Calculated properties

Within PBEsol, an As_{In}^0 center (site 2 of 4) in Al3As4In4P3 (P1) (42-atom supercell, referenced to the pure elements) is found to have an E_form of 1.49 eV.